DFT (PBEsol) predicts that Mg₃Sb₂ (space group P3̄m1, trigonal) (4 GPa) (remark: without LO-TO splitting) has an ω_max(Γ) of 265 cm^-1.

PET-OMat-S (machine-learned potential) gives rhombohedral NaN₃ (6 GPa) (remark: without LO-TO splitting) an ω_max(Γ) of 2325 cm^-1.